Computed values

| crystal | symmetry | system | theory | remark | result |
|---|---|---|---|---|---|
| intermetallic YCu₃Al₂ | No. 63 | neutral Y_{Al}, relative to the pure elements, supercell of 24 atoms | r²SCAN | - | ΔEf 2.4 eV |
| intermetallic K₈Na₃Tl₁₃ | No. 166 | neutral Va_{K} (16-fold site), relative to the pure elements, supercell of 24 atoms | DFT-LDA | doubtful: it includes the strain energy of another functional's geometry | ΔEf 1.2 eV |
| SnAs | I4mm | (100) surface, 9.9 Å film | rMGGAC | - | theoretical energy band gap 0.0 eV |
| (010) Pb₄S₂Se₃Sn surface | No. 8 | 8.5 Å slab | TM | - | E_vac − E_VBM 4.4 eV |